DFT-HSE06 predicts that Nb3Zn (Pm-3n, #223) has a B0 of 172 GPa.

DFT-HSE06 predicts that Ru2Al3 (I4/mmm, #139) (ε = +2% along [100], all other strain components zero) has a D(E) averaged from about 0.2 eV below to about 0.2 eV above EF of 0.185 states/eV per atom, a strain energy Es of 5.960 meV atom⁻¹ and an axial stress under uniaxial loading (tensile positive) of 6.967 GPa.

LAK predicts that AlSbO4 (Cmcm, #63) (remark: doubtful: it includes the strain energy of another functional's geometry) has a formation enthalpy of -2.2 eV/atom.

DFT-PBEsol predicts that Ca2AlGeP (P21/m) has a B0 of 53 GPa.

SOGGA gives CsNa2As (Fm-3m, #225) a second-order elastic constant C44 of 2.19 GPa and a ν (Hill average) of 0.380.

MACE-MPA-0 (machine-learned potential) gives BaMnRhP2 (I-4m2, #119) a formation enthalpy of -0.9 eV/atom.

DFT-PBEsol gives ZrSn6 (Fm-3m, #225) (remark: without LO-TO splitting) a highest-frequency Γ mode without LO–TO splitting of 160 cm⁻¹.

SevenNet-l3i5 (machine-learned potential) gives Al2Ga3P4Sb (R3m, #160) a second-order elastic constant C44 of 30.29 GPa, a ν (Hill average) of 0.286, a Vickers hardness HV from an empirical formula of 5.213 GPa, a longitudinal sound velocity vl (polycrystalline) of 5.518 km/s, a shear sound speed (polycrystalline) of 3.022 km/s and a Debye temperature derived from elastic moduli of 356.1 K.